Calculated properties

C4Nb3Ti [Cmmm, #65], nitrogen dissolved at low concentration | DFT (r2SCAN) | heat of solution of nitrogen on the carbon sublattice -1.39 eV | solution energy of N on the C site at saturation 0.41 eV | ΔV per N-for-C substitution -0.9 Å^3
211 MAX phase vanadium aluminum carbide, nitrogen dissolved at low concentration | DFT (r2SCAN) | heat of solution of nitrogen on the carbon sublattice -2.82 eV | solution energy of N on the C site at saturation 0.02 eV | ΔV per N-for-C substitution -1.6 Å^3
C2Ta2V [R-3m, #166], nitrogen dissolved at low concentration | DFT (r2SCAN) | heat of solution of nitrogen on the carbon sublattice -1.64 eV | solution energy of N on the C site at saturation 0.58 eV | ΔV per N-for-C substitution -0.7 Å^3
C3Hf2Ti [P-3m1, #164], nitrogen dissolved at low concentration | DFT (r2SCAN) | heat of solution of nitrogen on the carbon sublattice -3.33 eV | solution energy of N on the C site at saturation -0.18 eV | ΔV per N-for-C substitution -1.5 Å^3
Al2C3Ti5 [R-3m, #166], nitrogen dissolved at low concentration | DFT (r2SCAN) | heat of solution of nitrogen on the carbon sublattice -4.08 eV | solution energy of N on the C site at saturation -0.22 eV | ΔV per N-for-C substitution -2.6 Å^3
CSiTi2 [P63/mmc, #194], nitrogen dissolved at low concentration | DFT (r2SCAN) | heat of solution of nitrogen on the carbon sublattice -2.87 eV | solution energy of N on the C site at saturation 0.13 eV | ΔV per N-for-C substitution -2.1 Å^3
C7V8 [P4332, #212], nitrogen dissolved at low concentration | DFT (r2SCAN) | heat of solution of nitrogen on the carbon sublattice -1.18 eV | solution energy of N on the C site at saturation 0.32 eV | ΔV per N-for-C substitution -0.7 Å^3
C5Nb5Zr [C2/m, #12], nitrogen dissolved at low concentration | DFT (r2SCAN) | heat of solution of nitrogen on the carbon sublattice -2.75 eV | solution energy of N on the C site at saturation 0.35 eV | ΔV per N-for-C substitution -1.3 Å^3